DFT results

inward diffusion of oxygen at the Si-terminated (021) surface of C49 TiSi2, axes a < c < b, the most weakly bound atom of an adsorbed layer of 4.9 O atoms/nm² (4 per cell), with the others left on the surface, from its most stable site on the surface to that up to 2.37 Å deep; r2SCAN+rVV10 + harmonic transition-state theory on rescaled rev-vdW-DF2 geometries and vibrations (remark: not checked against measurements; the real surface would probably be partly covered by its own adatoms); log10 of the rate constant in s⁻¹ (200 °C): -12.0; log10 of the rate constant in s⁻¹ (300 °C): -7.6; log10 of the rate constant in s⁻¹ (400 °C): -4.5
inward migration of fluorine at the Co/Si-terminated (100) surface of CoSi, adsorbed fluorine at 5.1 atoms per nm² (4 per cell), only the most loosely bound atom leaving the adlayer, from its most favorable surface site to its most favorable site at most 2.15 Å below the surface; BEEF-vdW + harmonic transition-state theory on rescaled rev-vdW-DF2 geometries and vibrations (remark: not checked against measurements; the saddle leads to a state with another adatom moved); log10 of the rate constant in s⁻¹ (200 °C): -39.0; log10 of the rate constant in s⁻¹ (300 °C): -30.1; log10 of the rate constant in s⁻¹ (400 °C): -23.9